Simulation summary

dried amorphous SiO2, with strained, exposed Si and 1.4 free OH per nm², O atom (in C3H5O2; bonded to C, and to Si of the surface) of reacted EtCOOH (split into C3H5O2 (on Si) and H (on O)), coverage 0.69 per nm² by PBEsol ΔSCF on r2SCAN+rVV10 geometries (remark: not checked against measurements; one small patch, and a learned potential made the glass; the surface is metastable, as it has a lower form; other products may be lower) → core-level O 1s binding-energy shift (relative to O bonded to C in gaseous EtCOOH) 0.95 eV